[r2SCAN+rVV10] Ag (single atom) / free-standing pristine 1L GaSe, where the atom settles on the sheet (remark: this method missed its lab check): absolute out-of-plane displacement from the sheet mid-plane = 4.27 Å
[r2SCAN+rVV10 on rescaled PBEsol geometries] WSi₂, [11̄0]-oriented step edge on the (110) face, C11b structure, unreconstructed, one layer high, from the vicinal (2 2 -1) surface with terraces 15.6 Å wide, third lowest-energy edge termination in PBEsol at midway chemical potentials, whose least coordinated atom is W with 5 neighbours, with 1 fewer Si atom per period than the crystal and its terraces would have (remark: this method missed its lab check): step energy per repeat unit at the midpoint of the pure-element chemical potential limits = 1784 meV, E_step per unit length (μ midway between the pure-element limits) = 393.2 meV/Å, formation energy per step period at the chemical potential of elemental tungsten = 1537 meV, formation energy per step period at the chemical potential of elemental silicon = 2031 meV
[PBEsol on r2SCAN geometries] slab of Si(100)-(2×1) with each dimer atom capped by one H and 0.8 caps per nm² subsequently exchanged for F, recoil ejection of SiF from the surface, entire SiF fragment knocked perpendicularly away from the surface, initially held by 3 Si–Si bonds with its Si atom 1.51 Å lower than the highest atom, lateral cell area 1.18 nm², 0 K (remark: the same calculation in r2SCAN missed its lab check on differences between elements' cohesive energies): energy cost of removing a neutral SiF group with both fragment and surface held rigid = 6.41 eV
[PBEsol on HSE06 geometries] alpha-quartz SiO2 in P3221, P on O's site, charge +1, spin 1, about C1 symmetry, nucleus: Si with 3 O at 1.59 Å and 1 P at 2.23 Å, 2.23 Å from the atom with the most spin (remark: the ground state is unsure): local spin population from Voronoi analysis = 0.053 electrons
[RPBE//rev-vdW-DF2] the reaction Mo(C6H6)(NH2)* → Mo(C6H6)* + NH2* on Mo/N-terminated β-Mo2N(001) (remark: this method puts whole depositions too far uphill): surface reaction energy ΔE, each adsorbate in its own cell = 0.26 eV
[scalar-relativistic r2SCAN] single gas-phase pair of neutral Tc and Ir atoms, interaction energy as a fraction of the bare internuclear repulsion, lowest state identified (remark: not checked against measurements): ratio of the interatomic potential to the unscreened nuclear Coulomb repulsion at 0.8 Å = 0.0113, ratio of the interatomic potential to the unscreened nuclear Coulomb repulsion at 0.9 Å = 0.00748, ratio of the interatomic potential to the unscreened nuclear Coulomb repulsion at 1 Å = 0.00496
[rev-vdW-DF2] Al(C2H5)3 adsorbed on Al-terminated θ-CuAl2(001) precovered with 2.2 dmap per nm², 1.83 nm² cell, dmap: 1-dimethylamino-2-propoxide (remark: the surface itself rearranges; it may split as it lands): max. Al-C bond length (adsorbate) = 2.01 Å, C–C bond length in the adsorbate = 1.54 Å
[HSE06 (partly with r2SCAN force constants) + T-matrix and Boltzmann transport] ZnInGaO4 in R3m, interstitial Fe, ordered model, charge +3, 5 unpaired electrons, no free-carrier scattering, 1e20 defects/cm³ (remark: the same calculation in r2SCAN missed its lab check on dopants that give free carriers; the defect's scattering is probably a little low; leaves out scattering by the defect's spin or reorientation; the real, disordered material conducts heat much less well): in-plane (⊥ c) lattice thermal conductivity at 300 K = 17.5 W/(m K), κ_L ∥ c at 300 K = 14.2 W/(m K)